According to r2SCAN, orthorhombic B19 nickel titanium has a density of 6.607 g/cm³, a mean distance to the nearest neighbour of 2.527 Å, a lattice constant a of 4.086 Å, a lattice constant b of 2.858 Å, a lattice constant c of 4.587 Å and a mean distance from the Ni site to its 12 nearest neighbours of 2.659 Å. As measured, TiNi (phase not stated) has a density of 6.45 g/cm³.

According to PET-OMAD-S (machine-learned potential), NiAs-type NiTe in P63/mmc has an elastic constant C44 of 35.59 GPa, a Poisson's ratio (Hill average) of 0.348, a longitudinal speed of sound in a polycrystal of 4.251 km/s, a transverse speed of sound in a polycrystal of 2.052 km/s and an elastic Debye temperature of 262.5 K.

According to vdW-DF-C09, NaBiSeTe in R3m has a lowest optical phonon at the zone centre (negative if imaginary) of 78.57 cm⁻¹.

At the PBEsol level, Rh2GaGe in Fm-3m shows a density of states within about 0.2 eV of the Fermi level of 0.926 states/eV per atom, a mean Fermi velocity of 2.801 10⁵ m/s, an elastic constant C11 of 178.2 GPa, an elastic constant C12 of 218.0 GPa and an elastic constant C44 of 49.59 GPa.